DFT results

formula & system & theory & remark & ¹¹⁵In NMR quadrupolar coupling parameter C_Q [MHz] & electric-field-gradient (EFG) asymmetry η \\
\hline
amorphous InGaZnO4 generated with a cooling rate of 270 K/ps & In atom (with a share of the trapped electrons; neighbours O at 2.10, 2.24, 2.26 and 2.38 Å; nearest metal In at 2.95 Å; 2.73 Å from the defect) at an O vacancy holding one H (charge -1; as H on metal; the missing O was bonded to 2 In and 1 Ga; nearest metals Ga at 1.6 Å, In at 2.1 Å, In at 2.7 Å, Ga at 3.5 Å and Ga at 3.6 Å) & HSE06 on r2SCAN geometries & such values missed their lab check, which had only other elements; a learned potential made the glass; it may ionize in a larger cell; metals trap two of the electrons, and in HSE06 such forms are almost never as stable as charge +1 & -196 & 0.54 \\